Simulation summary

crystal; symmetry; theory; mean distance from Hg to its 4 nearest neighbours [Å]
orthorhombic CdHg2ZnS4; No. 38; PBEsol; 2.543